gas-phase dissociation GeEtCl⁺ → GeEt + Cl⁺; ωB97M-V//ωB97X-D3(BJ) (remark: not checked against measurements); dissociation energy at 0 K 8.70 eV